## (101) surface of α-cristobalite SiO$_2$ with 4.9 Q³ silanols/nm², band of the Hf-Cl stretch of Cl bonded to Hf (2 modes per cell) at the reacting site after the step O-HfCl3* + H2Se → O-HfCl2(SeH)* + HCl (earlier: HfCl4 binds at O-H and loses Cl as HCl), in-plane cell area of 1.6 nm²
HSE06-D3(BJ) results
remark: not checked against measurements; the product may have lower forms; less sure, as it couples to atoms that were held
out-of-plane IR intensity per cell: 29 km/mol